DFT results

LAK predicts that interstitial N in a-HfO2/a-SiO2 with 1.7 per nm² of excess O, between TiN(001) electrodes (in the electrode's outer plane at interface 2 (with the amorphous SiO2), 8.6×10¹³ per cm²) (remark: one site in one model; only its sign was checked against measurements) has an electron injection barrier shift (positive = EWF increase) of 0.06 eV.

DFT-HSE06 gives the H_O substitution in the TiN(001)/amorphous HfO2/TiN(001) sandwich (1.8 Å from the electrode's outer plane at interface 1, at a site bonded to 2 Hf + 1 Ti, 8.6×10¹³ per cm²) (remark: one site in one model; only its sign was checked against measurements) an electron injection barrier shift (positive = EWF increase) of -0.09 eV.

LAK predicts that Al on N's site in a stack of amorphous Ta2O5 between TiN(001) electrodes with 5.2 more O per nm² (1.5 Å from the electrode's outer plane at interface 1, at a site bonded to 5 Ti, 8.6×10¹³ per cm²) (remark: one site in one model; the defect moves or rebonds away from this site; includes a wider rearrangement of the stack; only its sign was checked against measurements) has an electron injection barrier shift (positive = EWF increase) of -0.53 eV.